Simulation summary

At the PBEsol+U level, the (001) surface of LiTiSi2O6 (C2/c) (9.9 Å film) shows a highest spin magnetic moment among all atomic sites of 0.000 Bohr magnetons. According to PBEsol, a (110) film of ZnAl3 (about 8 Å thick ({100} on the underlying cubic axes), with Cd for the outermost Al) (remark: doubtful) has a N(E) within ~0.2 eV of EF of 0.362 states/eV per atom.